Calculated properties

PdAuIn2 (Fm-3m), (110) surface, 9.4 Å film; DFT-PBEsol; surface energy per unit area: 0.67 J m-2
monoclinic O5Sc2Sr2(001) surface (C2/m), 11.1-Å-thick slab; DFT-r2SCAN (remark: doubtful: the cells may differ in a second way, such as a distortion that only some of them made, so their differences needn't come from the stated change); surface energy per unit area: 1.08 J m-2
tetragonal Ge2Si2TaW(110) surface (P4/mmm), 11.6-Å-thick slab; optPBE-vdW (remark: doubtful: it includes the strain energy of another functional's geometry); surface energy per unit area: 1.96 J m-2
orthorhombic Mo4NbW(010) surface (Cmm2), 4.5-Å-thick slab; DFT-r2SCAN; surface energy per unit area: 2.90 J m-2
cubic AlFeMnV(110) surface (F-43m), 4.0-Å-thick slab; DFT-PBEsol (remark: doubtful); surface energy per unit area: 2.65 J m-2
rhombohedral AsBa2GePt6(11-20) surface (R-3m), 10.0-Å-thick slab; DFT-r2SCAN; surface energy per unit area: 0.89 J m-2
InCu3O2 (Cmce), (010) surface, 11.0 Å film; r2SCAN+rVV10; surface energy per unit area: 0.35 J m-2
monoclinic Li2NbO3(010) surface (C2/m), 8.8-Å-thick slab; SevenNet-0 (machine-learned potential); surface energy per unit area: 1.37 J m-2
tetragonal Au5Ba4Sr(110) surface (P4/mmm), 11.0-Å-thick slab; PET-MAD-S 1.6 (machine-learned potential); surface energy per unit area: 0.53 J m-2
orthorhombic BFe(100) surface (Cmcm), 8.5-Å-thick slab; PET-OMat-S (machine-learned potential); surface energy per unit area: 3.15 J m-2
tetragonal Ag4AlAu5(110) surface (P4/mmm), 8.3-Å-thick slab; r2SCAN+rVV10 (remark: doubtful: it includes the strain energy of another functional's geometry); surface energy per unit area: 1.29 J m-2
tetragonal InLaO(100) surface (P4/nmm), 8.1-Å-thick slab; SevenNet-0 (machine-learned potential); surface energy per unit area: 0.55 J m-2